Calculated properties

According to r²SCAN, Zn₃BeTe₄ in No. 156 has a formation energy per atom of -0.51 eV/atom.
At the HSE level, SnLaN₂I in No. 11 (at a pressure of 2 GPa) (remark: without LO-TO splitting) shows a highest phonon wavenumber at q = 0 (without LO–TO splitting) of 699 1/cm.
According to GGA-PBEsol, CsLiI2 in P4/nmm has a C13 of 3.49 GPa, a C33 of 24.56 GPa, a C44 of 2.83 GPa and a Poisson's ratio ν_H in the Hill approximation of 0.364.
At the PET-OMAD-S (machine-learned potential) level, InMo₄C₂As in No. 187 shows a formation energy per atom of -0.11 eV/atom.
At the HSE level, Sc₂CuO in No. 160 (-3% equibiaxial strain in (0001)) shows a calculated E_gap of 0.00 eV.
According to LDA, MoNb₅C₃N₃ in No. 156 has a formation energy per atom of -0.97 eV/atom.
According to r²SCAN, Sc4Bi3Te in Cmmm has a formation energy per atom of -0.98 eV/atom.
According to HSE12, Bi₂PbSrCs₂ in No. 115 has a C33 of 20.20 GPa, a C44 of 3.28 GPa, a Poisson's ratio ν_H in the Hill approximation of 0.365, a longitudinal sound speed in the polycrystalline material of 1.944 km/s, a transverse sound velocity v_t of the polycrystalline aggregate of 0.897 km/s and a θ_D^el of 82.85 K.
According to GGA-PBEsol, InGa5AlAs7 in R3m has a lowest zone-center optical phonon frequency (negative if imaginary) of 30.45 1/cm.
At the LDA level, PdIrBa₂O₆ in No. 225 (remark: not the ground state; doubtful: a missing or small moment may come from starting with too little spin, or none) shows a magnetization M of 0.00 μ_B/atom.
At the r²SCAN level, ordered Mg₀.₅Cd₀.₅S in No. 123 (in the MgCdSe₂ lattice) shows a calculated E_g (direct) of 1.521 eV.
At the GGA-PBEsol level, HfTiPdCu in P4mm shows a θ_D^el of 334.4 K.
According to GGA-PBEsol, Ag2S3Mo3O16 in C2 has a calculated E_gap of 2.05 eV.
According to optB86b-vdW, IrCsS₂ in No. 164 has a lowest zone-center optical phonon frequency (negative if imaginary) of 57.30 1/cm.
At the r²SCAN-L level, Ag₄ScY in No. 65 shows a DOS within ~0.2 eV of E_F of 0.419 states/eV per atom.
According to Tersoff (force field), GeSi₂ in No. 119 (-2.4% [001] uniaxial strain) has a strain energy per atom of 3.806 meV atom⁻¹ and a uniaxial tensile stress (negative in compression) of -2.396 GPa.
According to MACE-MPA-0 (machine-learned potential), Be₄Te₃O in No. 215 has a longitudinal sound speed in the polycrystalline material of 5.117 km/s, a transverse sound velocity v_t of the polycrystalline aggregate of 2.586 km/s and a θ_D^el of 332.2 K.
According to HSE, NiW₃Ta₂ in No. 166 has a calculated E_gap of 0.00 eV.
At the GGA-PBEsol level, tribarium diphosphide in No. 164 shows a volume per atom of 34.0 Å^3/atom.
According to GGA-PBEsol, ZnGaAg₂Sr in No. 44 has a lowest zone-center optical phonon frequency (negative if imaginary) of 29.52 1/cm.
According to HSE, L12 PtPd3 in Pm-3m (-3% biaxial strain in the (001) plane) (remark: without LO-TO splitting) has a highest phonon wavenumber at q = 0 (without LO–TO splitting) of 234 1/cm.
According to GGA-PBEsol, iron monoxide in No. 36 (in the CoO lattice) has a magnetization M of 0.00 μ_B/atom.
According to SevenNet-l3i5 (machine-learned potential), Rh₂MgCaN₂ in No. 123 has a highest zone-center phonon frequency of the computed cell of 572.5 1/cm.
According to PBEsol+DMFT, C54-titanium disilicide (+1% equibiaxial strain in (010)) has a largest lasting magnetic moment of any d shell in the paramagnetic regime of 0.047 μB, a largest instantaneous d-electron local moment of 1.637 μB and a mass enhancement m*/m of 1.099.